DFT results

According to HISS, Sn_Ga point defect close to the interface of amorphous HfO₂ on amorphous InGa₃Zn₂O₈ (d = 0.4 Å from interface 2 into a-InGa₃Zn₂O₈, local coordination 4 × O) (remark: one site in one model; the glass itself may hold the carrier; not converged with the cell's size; the same calculation in HSE06 missed its lab check) has a +1/-1 CTL referenced to the VBM of amorphous InGa₃Zn₂O₈ of 3.80 eV.